First-principles data

polar orthorhombic (Pca21) Hf<sub>0.5</sub>Zr<sub>0.5</sub>O<sub>2</sub> with Sr on 6.25% of the cation sites and compensating vacancies on 3.12% of the O sites, (111) thin film, in-plane biaxial strain -2%, one Hf<sub>15</sub>Zr<sub>15</sub>Sr<sub>2</sub>O<sub>62</sub> quasirandom supercell, homogeneous ferroelectric switching along the polar/spacer layer-exchange path
functional: DFT (PBEsol)
remark: not checked against measurements
activation barrier for ferroelectric switching: 66.8 meV per formula unit
energy difference between the reversed and initial states at fixed dopant positions: 64.8 meV per formula unit
switched charge density along c divided by two (P<sub>s</sub>): 46.4 μC cm⁻²

rutile SnO<sub>2</sub>, complex formed by a N-for-O substitution and a N-for-O substitution (N<sub>O</sub>–N<sub>O</sub>), charge -1, spin 1/2, about Cs symmetry, nucleus: Sn with 1 N at 2.01 Å and 5 O at 2.09 to 2.10 Å, 3.57 Å from the atom with the most spin
functional: HSE06 hybrid DFT
remark: the isotropic part lacks core polarization
principal ¹¹⁹Sn hyperfine coupling constant of smallest magnitude: 21.7 MHz
intermediate-magnitude principal value of the ¹¹⁹Sn hyperfine tensor: 22.7 MHz
tin-119 hyperfine tensor eigenvalue with the largest absolute value: 24.1 MHz

HfO2 [Pca21], Si on Hf's site next to Ti on Hf's site, charge +1, spin 1/2, about C1 symmetry, nucleus: Ti with 6 O at 1.84 to 2.24 Å, part of the defect, 5.13 Å from the atom with the most spin
functional: PBEsol on HSE06 geometries
remark: not checked against measurements; a lower, rearranged state exists; the electron may be partly the host's own
nuclear quadrupole coupling constant C<sub>Q</sub> of ⁴⁷Ti: 23.6 MHz

dissociation of adsorbed Rh(CH<sub>2</sub>CHCH<sub>2</sub>)<sub>3</sub> into adsorbed Rh(CH<sub>2</sub>CHCH<sub>2</sub>)<sub>2</sub>(CH<sub>2</sub>CHCH) and H on O-precovered Rh(211) (7.9 O atoms per nm²), lateral cell area: 1.78 nm²
functional: rev-vdW-DF2
remark: this method missed its lab check on clean surfaces' barriers; it binds differently on the clean surface
coverage-induced shift of the transition-state energy from its clean-surface value, both relative to the gas phase: 2.24 eV

substitutional W on an Zn site with added H near the amorphous HfO<sub>2</sub>/amorphous InGaZn<sub>4</sub>O<sub>7</sub> interface, depth in a-InGaZn<sub>4</sub>O<sub>7</sub> = 2.7 Å, relative to interface 1
functional: TASK
remark: one site in one model; a metastable level in HSE06; the glass itself may hold the carrier; includes a wider rearrangement of the stack; an unsure charge correction; its depth differs with its charge; not checked against measurements
trap energy E<sub>T</sub> − E<sub>V</sub> for the +4/+3 transition, with respect to the a-InGaZn<sub>4</sub>O<sub>7</sub> valence band: 2.02 eV

rutile GeO<sub>2</sub>, complex formed by a N-for-O substitution and a missing O atom (N<sub>O</sub>–v<sub>O</sub>), charge +4, C1 but nearly Cs symmetry, local vibrational mode: the highest of 2, mainly a stretch of O-N
functional: r2SCAN meta-GGA
fraction of the mode's kinetic energy localized on the defect's N atom: 0.52
mode kinetic energy fraction on O at 1.31 Å from the defect's N: 0.48
polar angle θ of the displacement relative to c (defect N): 71 deg

beta-Si3N4 [P63/m], B on Si's site next to Si on N's site, on the N site with 3 Si neighbours at a mean 1.73 Å, net spin 0 μB at charge +2 and 1 μB at charge +1
functional: r2SCAN meta-GGA
ΔQ (+2/+1): 2.77 amu^½ Å
maximum ionic displacement between the +2 and +1 charge states: 0.32 angstrom

monoclinic ZrO<sub>2</sub> [P2<sub>1</sub>/c], Ti-for-Zr substitution (Ti<sub>Zr</sub>), overall spin moment 0 μB when the defect charge is 0, 1 μB when it is -1
functional: HSE06 hybrid DFT
remark: the host also self-traps holes; such energies were too low in their lab check
photon energy of vertical emission on hole capture at charge -1, if radiative: 2.71 eV
vertical valence-band-to-defect transition energy, initial charge 0: 4.79 eV

amorphous Ga2O3, Ga atom (bonded to 4 O; 3.19 Å from the defect) at interstitial H (charge -1; as a hydroxyl; nearest metals Ga at 2.4 Å, Ga at 2.4 Å, Ga at 2.5 Å, Ga at 3.0 Å and Ga at 3.2 Å)
functional: r2SCAN meta-GGA
remark: such values missed their lab check; a learned potential made the glass; metals trap two of the electrons
C_Q(⁷¹Ga): -15.3 MHz
asymmetry parameter of the nuclear quadrupole interaction: 0.59

6-fold site of α-AlF<sub>3</sub>(01-12), reaction Al* + 3 F* + 2 Hacnac(g) → Al vacancy + AlF(acnac)2(g) + 2 HF(g) (acnac = 4-iminopent-2-en-2-olate) at a top Al atom (originally bonded to 6 F), A = 1.92 nm² per surface cell
functional: HSE06-D3(BJ)//r2SCAN+rVV10
remark: r2SCAN+rVV10 missed its lab check on which materials etch
overall energy of reaction per atom etched: 4.39 eV

amorphous InGaZnO_x (In/Ga/Zn molar ratio 3/2/1), O atom (bonded to 3 In and 1 Zn at 2.11 to 2.25 Å), non-defective cell, melt-quench realization 7
functional: r2SCAN meta-GGA
remark: such values missed their lab check; a learned potential made the glass
C_Q(¹⁷O): 2.89 MHz
asymmetry parameter of the nuclear quadrupole interaction: 0.89

4H-SiC, complex formed by a B-for-Si substitution and a C-on-Si antisite defect (B<sub>Si</sub>–C<sub>Si</sub>), 4H polytype, charge 0, C1 symmetry, local vibrational mode: the 3rd highest of 5 found about its light atoms, mostly of atoms other than the defect's C and B, in a phonon gap
functional: PBEsol at r2SCAN's lattice
remark: its lab check passed, but had no case like this; further local modes may be missing
harmonic wavenumber ν̃: 692 cm⁻¹

pristine Ir(111) slab, band of the Mo-Cl stretch of Cl bonded to Mo (one mode per cell) at the reacting site after the step MoOCl4 → MoOCl3* + Cl*, A<sub>cell</sub> = 1.0 nm²
functional: DFT (PBEsol)
remark: the product may have lower forms
mean bond distance of the stretching bonds: 2.279 angstrom

a-HfF<sub>4</sub>, ligand transfer F* + CCl4 → Cl* + CFCl3, which hands Cl to a top Hf atom (originally bonded to 6 F), A = 1.39 nm² per surface cell
functional: rev-vdW-DF2//r2SCAN+rVV10
remark: not checked against measurements; one site of one small amorphous model
energy of adsorption before the reaction step (negative if bound): -0.34 eV
ΔE (separated reactants → separated products): 0.05 eV
final-state energy before desorption, relative to the separated reactants: 0.00 eV
desorption energy (E<sub>des</sub>) of the gas-phase product: 0.05 eV

a-InGaZnO<sub>4</sub> (low density, 4.75 g/cc), Zn atom (bonded to 4 O; 2.67 Å from the defect) at an O vacancy (charge +2; the missing O was bonded to 1 In, 1 Ga and 2 Zn; nearest metals Zn at 1.9 Å, Ga at 2.2 Å, In at 2.6 Å, Zn at 2.7 Å and Zn at 3.0 Å)
functional: HSE06 on r2SCAN geometries
remark: such values missed their lab check; a learned potential made the glass; includes a lasting rearrangement of the glass
C_Q(⁶⁷Zn): -32.7 MHz

reaction HI* → H* + I* on Ru(0001) precovered with 1.9 chd per nm², 1.59 nm² cell, chd: 1,3-cyclohexadiene
functional: RPBE//rev-vdW-DF2
remark: the clean surface's value is doubtful; the saddle is mainly another motion than the bond's breaking; the clean surface's cell may differ in width
coverage-induced shift of the transition-state energy from its clean-surface value, both relative to the gas phase: 0.28 eV